Calculated properties

ordered Mg0.5Hg0.5Se (R3m, no. 160), (10-10) biaxial strain, ε = +2%
functional: HSE06@PBE
calculated VBM–CBM gap: 1.0 eV

LiYS2 (R-3m, no. 166)
functional: HSE06@PBE
calculated VBM–CBM gap: 2.9 eV

ordered AlP0.75As0.25 (R-3m, no. 166)
functional: RPBE
calculated VBM–CBM gap: 0.0 eV

LaScNb2O8 (C2, no. 5), at the lattice parameters of LaYNb2O8
functional: DFT (PBEsol)
calculated VBM–CBM gap: 3.2 eV